Calculated properties

Task: estimate the r²SCAN result for Al9Mo3Ti4 (space group P4/mmm).
Answer: density of states within about 0.4 eV of the Fermi level 0.597 states/eV per atom

Q: What does r²SCAN give for a neutral C interstitial in Mg3Y3CuZnGa (space group P3) (27-atom cell)?
A: The density of states within about 0.4 eV of the Fermi level is 0.662 states/eV per atom.

Task: estimate the r²SCAN result for B33 HfPt.
Answer: density of states within about 0.4 eV of the Fermi level 0.453 states/eV per atom

Task: estimate the GGA-PBEsol result for Ag substituting for Rh in SrRhAl4Si2 (space group P4/mmm) (25% Ag).
Answer: density of states within about 0.4 eV of the Fermi level 0.268 states/eV per atom